Calculated properties

crystal, case, theory, remark, result
"HfO2 in the tetragonal P42/nmc structure with Ba replacing 3.12% of the cations, charge-balanced by vacancies on 1.56% of the O sites", "Hf31BaO63 SQS supercell, one configuration, matched to the polar phase's (001) plane at -2% biaxial strain, own lowest-energy orientation", r²SCAN+rVV10, "the tetragonal cell is distorted, and is tetragonal only on average", effective coordination number of Ba 8.5; mean bond length of Ba 2.611 Å; effective coordination number of Hf 6.7; mean bond length of Hf 2.125 Å; effective coordination number of O 3.4; mean bond length of O 2.130 Å
rocksalt SrO/BaO (001) superlattice, "periodic 2/1 stack of cation planes, vanishing stress tensor, sp. gr. I4/mmm", r²SCAN+rVV10, not checked against measurements, effective coordination number of Ba 6; largest displacement of Ba from its ideal site 0.00 Å; largest displacement of O from its ideal site 0.10 Å
Ba-doped monoclinic ZrO2 (P21/c) with Ba on 6.25% of cation sites and charge-compensating vacancies on 3.12% of O sites, "Zr30Ba2O62 SQS supercell, one configuration, matched to the polar phase's (001) plane at 0% biaxial strain, own lowest-energy orientation", r²SCAN+rVV10, -, effective coordination number of Ba 5.9; mean bond length of Ba 2.579 Å; effective coordination number of Zr 6.5; mean bond length of Zr 2.137 Å; effective coordination number of O 3.2; mean bond length of O 2.138 Å